First-principles data

compound; case; method; remark; generalized stacking fault energy (GSFE) [mJ/m²]
generalized stacking fault at half of the 1/6[11-2] displacement on (111) in a random fcc Cu0.917Mg0.083 alloy; without solute segregation; PBEsol on r²SCAN geometries; not checked against measurements; 155
the midpoint of the slip by 1/6[11-2] on (111) in a random fcc Al0.917Zn0.083 alloy; without segregation; DFT-r2SCAN; not checked against measurements; 208
generalized stacking fault at half of the 1/6[11-2] displacement on (111) in a random fcc Cu0.917Ni0.083 alloy; without solute segregation; PBEsol on r²SCAN geometries; not checked against measurements; 206
random-alloy hcp Ru0.833Ir0.167 with its (0001) plane slipped by half of 1/3[1-100]; without solute segregation; DFT-r2SCAN; not checked against measurements; 968